According to CCSD(T) on pairs of molecules (with Hartree-Fock, MP2 and D4 for the rest), NOF (nitrosyl fluoride) (No. 11) has a crystal lattice energy calculated with CCSD(T) of 25.2 kJ/mol.